Computed values

bare Mo(110) versus amorphous Al2O3 with 7.2 OH per nm², initial uptake of trimethylgallium with no inhibitor, precursor at 10 Pa | transition-state theory on optB88-vdW//r²SCAN+rVV10 (no better than guessing on published processes) (remark: r2SCAN+rVV10 missed its lab check on sticking probabilities; first steps on ideal surfaces, not a film's selectivity; one patch of a glass that a learned potential made; the slab has a lower form; this approach missed its lab check on selectivity; uptake on Mo(110) may be too high) | decadic logarithm of the uptake rate ratio r(Mo(110))/r(Al₂O₃) at 150 °C: 0.0 | decadic logarithm of the uptake rate ratio r(Mo(110))/r(Al₂O₃) at 250 °C: 0.0 | decadic logarithm of the uptake rate ratio r(Mo(110))/r(Al₂O₃) at 350 °C: 0.0